{"compound": "scheelite-type BaWO4", "space_group": "I41/a", "method": "r2SCAN", "remark": "doubtful", "hole mass (harmonic mean over directions) [m_e]": 3.059}